DFT results

GdMgPt (space group P-62m, hexagonal) / r2SCAN meta-GGA / Fermi-level DOS projected onto Gd 5d orbitals (per eV per Gd atom): 0.97 / Fermi-level DOS projected onto Gd 4f orbitals (per eV per Gd atom): 0.036 / Fermi-level DOS projected onto Pt 5d orbitals (per eV per Pt atom): 0.14
LaAg<sub>2</sub>Al<sub>10</sub> (space group Fmmm, orthorhombic) / r2SCAN meta-GGA / volume per atom: 17.9 Å^3/atom
Hf<sub>4</sub>Ru<sub>12</sub>C<sub>3</sub> (space group P4/mmm, tetragonal) / r2SCAN meta-GGA / DOS(E<sub>F</sub>): 0.52 per eV per atom
K2TiF6 (space group P63mc) / r2SCAN shifted to the HSE06 gap / long-wavelength limit of the optical refractive index n<sub>∞</sub>: 1.51 / clamped-ion dielectric permittivity ε(∞): 2.27 / index of refraction at 589 nm: 1.52 / Δn (long-wavelength limit): 0.011 / Δn at 589 nm: 0.011 / V-number: 59 [experiment: K2TiF6 (P-3m1): refractive index = 1.475 (at 589 nm)]
CaIr<sub>2</sub>O<sub>6</sub> (space group P-31m, trigonal) / r2SCAN meta-GGA / modulus of rigidity: 47.9 GPa / modulus of elasticity: 126 GPa / Poisson coefficient: 0.31 / ρ: 7.46 g/cm^3 / B: 96.8 GPa / universal anisotropy: 0.76
Fe<sub>2</sub>Nb<sub>2</sub>O<sub>7</sub> (space group C2/m, monoclinic) / HSE06 hybrid DFT / theoretical band gap: 2.43 eV
BaScOsO6 (space group P312) / r2SCAN meta-GGA / mean Ba Bader volume: 26.0 Å^3 / mean Sc Bader volume: 8.4 Å^3 / mean Os Bader volume: 9.5 Å^3 / mean O Bader volume: 15.9 Å^3
CeGe₂O₆ (space group C2/c, no. 15) / r2SCAN meta-GGA / cerium 5d occupation number per atom: 1.4 / centre of gravity of the occupied Ce 5d states with respect to the top of the valence band: -2.43 eV / cerium 4f occupation number per atom: 0.9 / centre of gravity of the occupied Ce 4f states with respect to the top of the valence band: -1.07 eV / germanium 4s occupation number per atom: 0.5 / centre of gravity of the occupied Ge 4s states with respect to the top of the valence band: -6.75 eV